| crystal | system | functional | N(E) within ~0.2 eV of EF [states/eV per atom] |
|---|---|---|---|
| BaCu2Al | film, in (11-20) orientation,, thickness ≈ 13 Å, indices referred to the ordered cell, La substituted for the outermost Ba | DFT-PBEsol | 0.727 |